First-principles data

HSE06 gives weberite-type TaLa3O7 a calculated E_g^dir of 5.13 eV. Measurements on it find a band gap of 4.6 eV (orthorhombic weberite).